Calculated properties

compound	space group	system	method	remark	result
Ti	P6/mmm	Sc substituting for Ti (14-fold site), 1 in 36	PBEsol	-	N(E) within ~0.4 eV of E$_{F}$ 1.120 states/eV per atom
Sr$_{3}$Ag$_{2}$Ga$_{7}$	No. 12	neutral point defect V$_{\mathrm{Ga}}$ (7-fold site), 36-atom supercell	HSE06	-	N(E) within ~0.4 eV of E$_{F}$ 0.340 states/eV per atom
cubic perovskite SrFeO3	Pm-3m	Sc substituting for Sr, 1 in 7	PBEsol	-	N(E) within ~0.4 eV of E$_{F}$ 0.291 states/eV per atom; spin polarization P close to the Fermi level -41.51 %; total spin magnetic moment of the cell 22.72 Bohr magnetons; maximum atom-resolved spin moment 2.630 Bohr magnetons
Co$_{2}$ZrSi$_{2}$	No. 139	point defect Ge$_{\mathrm{Si}}$, substituted fraction x = 1/10	HSE06	-	N(E) within ~0.4 eV of E$_{F}$ 0.301 states/eV per atom
NiP$_{2}$	No. 58	point defect Ag$_{\mathrm{Ni}}$, dopant: Ag, 25%	LDA	-	N(E) within ~0.4 eV of E$_{F}$ 0.376 states/eV per atom
TiMo$_{3}$S$_{7}$Se	No. 6	point defect As$_{\mathrm{S}}$ (site 6 of 7), substituted fraction x = 1/28	GFN1-xTB (tight binding)	-	N(E) within ~0.4 eV of E$_{F}$ 0.449 states/eV per atom
Y$_{2}$ZrPd$_{9}$	No. 123	-	r²SCAN+D3(BJ)-ATM+SOC	-	N(E) within ~0.4 eV of E$_{F}$ 0.337 states/eV per atom
Ti2Rh	I4/mmm	Ag substituting for Rh, 1 in 9	TM	-	N(E) within ~0.4 eV of E$_{F}$ 0.645 states/eV per atom
LaScHfPt2	I-4m2	Zr substituting for Hf, 20% Zr	r²SCAN+SOC	-	N(E) within ~0.4 eV of E$_{F}$ 0.825 states/eV per atom
Au$_{4}$CuInSn$_{6}$	No. 1	-	r²SCAN	-	N(E) within ~0.4 eV of E$_{F}$ 0.370 states/eV per atom
Nb$_{5}$CrCN$_{5}$	No. 6	point defect Bi$_{\mathrm{Nb}}$ (site 5 of 5), substituted fraction x = 1/10	PBEsol	not the ground state	N(E) within ~0.4 eV of E$_{F}$ 0.410 states/eV per atom; spin polarization P close to the Fermi level 8.13 %; total spin magnetic moment of the cell 5.549 Bohr magnetons; maximum atom-resolved spin moment 2.396 Bohr magnetons
MnSbO4	P2/c	-	HLE17	-	N(E) within ~0.4 eV of E$_{F}$ 0.189 states/eV per atom; spin polarization P close to the Fermi level 100 %; maximum atom-resolved spin moment 3.936 Bohr magnetons
Pt7Ag6	R-3m	-	r²SCAN	-	N(E) within ~0.4 eV of E$_{F}$ 0.478 states/eV per atom
IrCo$_{2}$Ni	No. 123	point defect Mn$_{\mathrm{Co}}$, dopant: Mn, 25%	r²SCAN	-	N(E) within ~0.4 eV of E$_{F}$ 0.930 states/eV per atom; spin polarization P close to the Fermi level -16.52 %; total spin magnetic moment of the cell 11.66 Bohr magnetons; maximum atom-resolved spin moment 3.505 Bohr magnetons
ScCuGa$_{2}$	No. 123	point defect Lu$_{\mathrm{Sc}}$, substituted fraction x = 1/8	r²SCAN+SOC	-	N(E) within ~0.4 eV of E$_{F}$ 0.460 states/eV per atom
Mg$_{8}$Pd$_{2}$Sn$_{3}$	No. 65	-	SCAN	-	N(E) within ~0.4 eV of E$_{F}$ 0.311 states/eV per atom